KLaHf2O6 (Fm-3m), at 12 GPa; GGA-PBE; atomic volume: 13.2 Å³/atom
PbLa2TiO6 (R-3); MACE-MPA-0 (machine-learned potential); bulk modulus: 97 GPa
HfSiO4 (R-3m), +1.5% biaxial strain in the (0001) plane, other dimensions held; HSE06@PBE; theoretical Eg^dir: 6.301 eV
open-framework Si (Si24); GGA-PBE (remark: without LO-TO splitting); highest Γ-point phonon frequency: 518 1/cm [experiment: Si (Fd-3m): highest zone-centre phonon 520 cm⁻¹ (Raman scattering)]
SiO2 (P6222); non-SCC DFTB (tight binding); relative total energy (P3221 phase taken as zero): 3.51 meV/atom
YSc2Ga3N6 (C2/m), on the lattice of YSc2In3N6; GGA-PBEsol; average nearest-neighbor distance: 2.084 angstrom; ⟨dNN⟩ (Ga site, 6-fold coordination): 2.327 angstrom
SnSi3Se8 (P-4); GGA-PBEsol; density: 4.302 g/cm3; average nearest-neighbor distance: 2.310 angstrom; lattice parameter a: 5.832 angstrom; c lattice constant: 9.472 angstrom; ⟨dNN⟩ (Si site, 4-fold coordination): 2.293 angstrom
SnZn3Hf4O12 (Im-3); mBJ; average electron effective mass: 1.09 m₀
Rh; GGA-PBE; lattice parameter a: 3.839 angstrom; density: 12.08 g/cm3; average nearest-neighbor distance: 2.714 angstrom [experiment: a = 3.804 Å (fcc), density 12.4 g/cm³ (fcc, 293 K)]
Li2Sn2O5 (Ccc2); HSE06@PBE; theoretical E_gap: 3.55 eV
Sn3Sb4 (I-43d), at 20 GPa; PET-OMAD-S (machine-learned potential); atomic volume: 22.0 Å³/atom
HgMg2STe2 (P3m1); GGA-PBE (remark: doubtful: the gap is so narrow that the bands may be inverted); average electron effective mass: 0.06 m₀
LaYBr3Cl3 (P-6), +0.75% biaxial strain in the (0001) plane; GGA-PBE; theoretical Eg^dir: 3.359 eV
SnAsGe2 (Pmm2); GGA-PBEsol; D(E) averaged from about 0.2 eV below to about 0.2 eV above EF: 0.394 states/eV per atom; mean magnitude of the group velocity on the Fermi surface: 9.545 10⁵ m/s
Ta2AuPd (Pmmm); MACE-MPA-0 (machine-learned potential); enthalpy of formation: -0.17 eV/atom
Ba2HfPbO6 (P4/mmm); MACE-MPA-0 (machine-learned potential); arithmetic mean of the Voigt and Reuss shear moduli: 71.14 GPa; aggregate Young's modulus Y (VRH): 179.8 GPa; C11: 237.8 GPa; C12: 72.37 GPa; C13: 72.28 GPa; C33: 233.3 GPa